Simulation summary

Formula & Case & Method & Remark & Minimum O–H bond length [Å] & Longest O-H bond distance [Å] & Bond distance R(O–Hf) [Å] & Length of the hydrogen bond donated to oxygen, measured between H and the acceptor [Å] \\
\hline
amorphous HfO2 with 6.7 OH groups/nm² & surface O atom (bonded to 2 H and Hf; donating an H bond to O; 0.1 Å below the adsorbate-free surface's top heavy atom) beside reacted SiMeCl3 (split into CH3Cl2Si (on O) and Cl (on Hf)), adsorbate coverage of 0.84 per nm² & r²SCAN+rVV10 & one small patch, and a learned potential made the glass; other products may be lower & 0.96 & 1.00 & 2.27 & 1.66 \\